Within GGA-PBEsol, the (10-14) surface of Zr3B4N (R-3m) is found to have an E_vac − E_F of 3.68 eV.
The (100) surface of UCo (I213) (no spin) was studied in r²SCAN, where its E_vac − E_F equals 4.14 eV.
the A15 Mo3Ge (110) surface (Pm-3n) was studied in r²SCAN, where its E_vac − E_F equals 4.56 eV.
Within r²SCAN, the (001) surface of VWC (vanadium tungsten carbide) (P21212) is found to have an E_vac − E_F of 3.71 eV.